Simulation summary

rhombohedral Sn3Sb8 in R-3m, rhombohedral
functional: r2SCAN+rVV10
electrons per atom (filled shells, Sb 5p): 3.2
band centre from the Fermi level (filled shells, Sb 5p): -3.39 eV

rhombohedral La2Mg15Ag2 in R-3m, rhombohedral
functional: DFT-r2SCAN
electrons per atom (filled shells, La 5d): 3.0
band centre from the Fermi level (filled shells, La 5d): -1.18 eV
electrons per atom (filled shells, La 4f): 0.1
band centre from the Fermi level (filled shells, La 4f): -0.85 eV
electrons per atom (filled shells, Ag 4d): 9.9
band centre from the Fermi level (filled shells, Ag 4d): -4.69 eV

Sc11Pd4Ga9 in Cmmm
functional: DFT-r2SCAN
electrons per atom (filled shells, Sc 3d): 1.8
band centre from the Fermi level (filled shells, Sc 3d): -2.06 eV
electrons per atom (filled shells, Pd 4d): 9.2
band centre from the Fermi level (filled shells, Pd 4d): -4.09 eV
electrons per atom (filled shells, Ga 4s): 1.2
band centre from the Fermi level (filled shells, Ga 4s): -6.55 eV

monoclinic C4H5ClN2O4 in P2_1/c, monoclinic
functional: r2SCAN+rVV10
electrons per atom (filled shells, C 2p): 2.8
band centre from the valence band top (filled shells, C 2p): -4.76 eV
electrons per atom (filled shells, H 1s): 0.7
band centre from the valence band top (filled shells, H 1s): -6.07 eV
electrons per atom (filled shells, O 2p): 4.7
band centre from the valence band top (filled shells, O 2p): -2.48 eV

Sr2CuTeO6 in I4/m
functional: DFT-r2SCAN
electrons per atom (filled shells, Cu 3d): 9.2
band centre from the valence band top (filled shells, Cu 3d): -2.20 eV
electrons per atom (filled shells, Te 5s): 0.7
band centre from the valence band top (filled shells, Te 5s): -9.95 eV
electrons per atom (filled shells, Te 5p): 1.2
band centre from the valence band top (filled shells, Te 5p): -6.03 eV

tetragonal Ba2Ru2Ga5 in P4/mmm, tetragonal
functional: DFT-r2SCAN
electrons per atom (filled shells, Ba 5p): 5.9
band centre from the Fermi level (filled shells, Ba 5p): -14.12 eV
electrons per atom (filled shells, Ru 4d): 7.5
band centre from the Fermi level (filled shells, Ru 4d): -2.28 eV
electrons per atom (filled shells, Ga 4s): 1.4
band centre from the Fermi level (filled shells, Ga 4s): -6.04 eV

rhombohedral ordered MnIn0.5Ga0.5O3 in R3, rhombohedral
functional: r2SCAN+U
electrons per atom (filled shells, Ga 4s): 0.5
band centre from the valence band top (filled shells, Ga 4s): -6.96 eV
electrons per atom (filled shells, Ga 4p): 0.7
band centre from the valence band top (filled shells, Ga 4p): -5.07 eV
electrons per atom (filled shells, O 2p): 5.0
band centre from the valence band top (filled shells, O 2p): -3.92 eV

orthorhombic Zn2(TeO3)Cl2 in Pccn, orthorhombic
functional: r2SCAN+rVV10
electrons per atom (filled shells, Cl 3p): 5.7
band centre from the valence band top (filled shells, Cl 3p): -1.64 eV
electrons per atom (filled shells, O 2p): 5.1
band centre from the valence band top (filled shells, O 2p): -2.93 eV

α-manganese orthogermanate
functional: r2SCAN+U
electrons per atom (filled shells, O 2p): 5.1
band centre from the valence band top (filled shells, O 2p): -3.96 eV

CeMo2Si2C in P4/mmm
functional: DFT-r2SCAN
electrons per atom (filled shells, Si 3p): 2.7
band centre from the Fermi level (filled shells, Si 3p): -3.50 eV
electrons per atom (filled shells, C 2p): 3.1
band centre from the Fermi level (filled shells, C 2p): -4.25 eV

TaW in Fd-3m
functional: DFT-r2SCAN
electrons per atom (filled shells, Ta 5d): 4.1
band centre from the Fermi level (filled shells, Ta 5d): -2.07 eV
electrons per atom (filled shells, W 5d): 4.9
band centre from the Fermi level (filled shells, W 5d): -2.28 eV

trigonal BaNiIrO6 in P312, trigonal
functional: r2SCAN+U
electrons per atom (filled shells, O 2p): 4.9
band centre from the valence band top (filled shells, O 2p): -3.29 eV